| Formula | Space group | System | Method | Remark | Result |
|---|---|---|---|---|---|
| Mg6VZnO8 | P4/mmm | - | DFT (r2SCAN) | - | largest spin moment on one atom 2.365 μB |
| Cu4Al3GaO8 | C2/m | - | SevenNet-l3i5 (machine-learned potential) | - | energy of formation -1.89 eV/atom |
| Cu3SbS4 | Pmn21 | Te substituting for S (site 3 of 3), 1 in 16 | r2SCAN+D4+SOC | - | density of states within about 0.4 eV of the Fermi level 0.235 states/eV per atom |
| In2Ga3Al2N7 | Cm | neutral N vacancy (next to 3 Ga and 1 In), 42-atom cell, from the pure elements | DFT (r2SCAN) | - | defect formation energy 3.34 eV |
| Mg2ScBiO6 | R3 | Hf-on-Sc substitution (Hf_Sc), 1 in 7 | r2SCAN+D3(BJ)-ATM | - | substitution energy -0.24 eV |
| AgCu9(010) slab | C2/m | 7.2 Å film | optPBE-vdW | - | work function 4.71 eV |
| Sc3FeIn3Ge2 | P31m | neutral Sc antisite on the Ge site (Sc_Ge), 27-atom cell | DFT (r2SCAN) | - | mean outward shift of the defect site's first shell of neighbours 0.084 Å; largest shift of a host atom 0.362 Å |
| Nb4CoIr3Pb4 | P-43m | - | hybrid DFT (HSE06) | - | energy of formation -0.22 eV/atom |
| HfNiGe2(100) slab | Pmn2_1 | 5.8 Å film | DFT (LDA) | - | density of states within about 0.2 eV of the Fermi level 0.488 states/eV per atom |
| V2ZnN | P6_3/mmc | neutral missing vanadium atom (Va_V), 32-atom cell, from the pure elements | DFT-PBEsol | - | defect formation energy 2.30 eV |
| La3Ag2NiSn3 | P-62m | - | DFT-PBEsol | - | energy of formation -0.59 eV/atom |
| ZrNb5Au2 | P-4m2 | - | DFT (r2SCAN) | - | energy of formation -0.17 eV/atom |
| Ti8AlC4 | I4/m | neutral C vacancy, 26-atom cell | DFT (r2SCAN) | - | density of states within about 0.4 eV of the Fermi level 0.654 states/eV per atom |
| Sr2AuIn3 | Cm | - | DFT-PBEsol | - | energy of formation -0.57 eV/atom |
| CaPd4Ge2(001) slab | P4_2/mnm | 7.7 Å film | r2SCAN-L | - | work function 3.97 eV |
| SrPt5Sb | P-1 | neutral missing Sr atom (V_Sr) (18-fold site), 42-atom cell, from the pure elements | PET-OMAD-S (machine-learned potential) | - | defect formation energy 4.01 eV |
| YRhPO | P4/nmm | - | MS-B86bl | doubtful: it includes the strain energy of another functional's geometry | energy of formation -2.04 eV/atom |
| V2Pt3S3Se7 | Cm | - | r2SCAN+D3(BJ) | - | volume 20.4 Å³/atom |
| SrPdP(100) slab | I4_1md | 6.3 Å film | r2SCAN+SOC | - | work function 3.57 eV |
| Ba2Au6Ge3(10-10) slab | P-62m | 13.6 Å film | DFT (r2SCAN) | - | work function 3.10 eV |
| Pd5ZnP | P4/mmm | S-on-P substitution (S_P), 1 in 4 | DFT (r2SCAN) | - | substitution energy 0.94 eV |
| TlBr2I | P6_3/mmc | Cl-on-I substitution (Cl_I), 1 in 8 | HSE06+SOC | - | computed widest gap near the Fermi level 2.265 eV; computed gap between filled and empty levels 2.265 eV |
| Mg3Cd3S4Te2 | P3m1 | neutral missing Cd atom (V_Cd) (next to 3 S and 1 Te), 48-atom cell, from the pure elements | PBEsol+D3(BJ) | doubtful: it includes the strain energy of another functional's geometry | defect formation energy 2.78 eV |
| AuO | C2/c | neutral missing Au atom (V_Au) (next to 4 O), 32-atom cell, O-rich | MACE-MPA-0 (machine-learned potential) | - | defect formation energy 1.21 eV |